- melt-quenched amorphous InGaZnO4 (quench rate 270 K/ps), O atom (bonded to 2 In and 1 Ga; 3.82 Å from the defect) at an O vacancy holding one H (charge +1; as H on metal; the missing O was bonded to 2 In and 2 Zn; nearest metals Zn at 2.0 Å, Zn at 2.0 Å, In at 2.1 Å, Zn at 3.2 Å and Ga at 3.3 Å): r²SCAN (remark: not checked against measurements; a learned potential made the glass; includes a lasting rearrangement of the glass; without the cell's charged background, about 0.2 eV higher per unit of positive charge; with the core hole its sign may differ) O 1s binding energy shift in the initial-state approximation, relative to the O mean in the pristine film 0.36 eV, ΔEB(O 1s, initial state) with respect to the same site in the defect-free cell -0.08 eV
- amorphous In-Ga-Zn-O (In:Ga:Zn = 2:1:1), O atom (bonded to 1 In and 4 Zn; to 1 In and 3 Zn without the defect; 3.06 Å from the defect) at an O vacancy holding one H (charge -1; as H on metal; the missing O was bonded to 3 In and 1 Zn; nearest metals In at 2.0 Å, In at 2.1 Å, Zn at 2.3 Å, In at 2.5 Å and Zn at 3.3 Å): r²SCAN (remark: not checked against measurements; a learned potential made the glass; it may ionize in a larger cell; metals trap two of the electrons, and in HSE06 such forms are almost never as stable as charge +1; includes a lasting rearrangement of the glass; without the cell's charged background, about 0.2 eV higher per unit of positive charge; with the core hole its sign may differ) O 1s binding energy shift in the initial-state approximation, relative to the O mean in the pristine film 0.02 eV, ΔEB(O 1s, initial state) with respect to the same site in the defect-free cell -0.48 eV